DFT results

[r²SCAN] (110) Cs5HF4 surface (space group I4/m), 13.4 Å film: surface energy = 0.23 J/m²
[EAM (force field)] TaWCo4 (space group P63mc), (10-10) surface, 12.1 Å film: surface energy = 2.47 J/m²
[HISS] ScAl2Si (space group I-4m2), (100) surface, 7.7 Å film (remark: doubtful: it includes the strain energy of another functional's geometry): surface energy = 1.34 J/m²
[PET-MAD-S 1.6 (machine-learned potential)] (010) V3Al surface (space group Cmmm), 8.5 Å film: surface energy = 2.15 J/m²
[HSE06] BaCu2HfSe4 (space group I222), (001) surface, 12.7 Å film: surface energy = 0.17 J/m²
[HSEsol] (100) VNi2Ga surface (space group I4/mmm), 7.8 Å film (remark: doubtful: it includes the strain energy of another functional's geometry): surface energy = 2.35 J/m²
[BEEF-vdW] (100) ZrTiSi surface (space group P4/nmm), 7.5 Å film: surface energy = 2.27 J/m²
[EAM (force field)] (110) CoPtCu surface (space group P4mm), 5.7 Å film: surface energy = 2.33 J/m²
[r²SCAN] (10-10) LaAu2ZnGa2 surface (space group P-3m1), 11.4 Å film: surface energy = 1.16 J/m²
[SOGGA] (110) Ca4YIn5 surface (space group P4/mmm), 10.7 Å film (remark: doubtful: it includes the strain energy of another functional's geometry): surface energy = 0.83 J/m²
[BEEF-vdW] (110) TiNbCN surface (space group I4_1md), 6.1 Å film (remark: doubtful: it includes the strain energy of another functional's geometry): surface energy = 2.94 J/m²
[HISS] IrAg2Zn8 (space group Immm), (010) surface, 10.1 Å film (remark: doubtful: it includes the strain energy of another functional's geometry): surface energy = 1.13 J/m²